Calculated properties

Task: estimate the r2SCAN meta-GGA result for Ti₂Pt₂Au [P4/mbm, tetragonal].
Answer: avg. Bader charge (Ti) 1.59 e, avg. Bader charge (Pt) -1.32 e and avg. Bader charge (Au) -0.53 e